Simulation summary

monoclinic Ag3Au2Pt4 in C2/m was studied in HSE06, where its formation energy equals 0.0 eV atom⁻¹.
Within HSE06, rhombohedral Sn5Mg2S5Se2 in R3m is found to have a calculated band gap of 0.0 eV.
Within r²SCAN, cubic NbBaO3 (under 12 GPa) is found to have a D(E) averaged from about 0.2 eV below to about 0.2 eV above E_F of 0.232 states/eV per atom.
ZrTaSn2Te8 in P2/m was studied in r2SCAN+rVV10, where its D(E) averaged from about 0.4 eV below to about 0.4 eV above E_F equals 0.403 states/eV per atom.
Within HSE06+D3(BJ), C4H12F4O2S2Sn2 in P-1 (at 6 GPa) is found to have a calculated smallest direct gap of 5.162 eV.
tetragonal V2C in I4/mcm was studied in PET-OMAD-S (machine-learned potential), where its formation energy equals -0.4 eV atom⁻¹. When V2C (phase not stated) is measured, the formation enthalpy is -147.5 kJ/mol (298 K).
monoclinic Fe2Ge4SeTe5 in C2/m was studied in PBEsol, where its formation energy equals 0.0 eV atom⁻¹.
Cd3SnSSe3 in Cm was studied in MACE-MPA-0 (machine-learned potential), where its modulus of rigidity (Hill average) equals 23.21 GPa, its E_VRH equals 61.12 GPa, its isotropic Poisson ratio (VRH) equals 0.316, its longitudinal acoustic velocity (polycrystalline average) equals 3.708 km/s, its polycrystalline transverse sound velocity equals 1.922 km/s and its Θ_D (elastic) equals 222.2 K.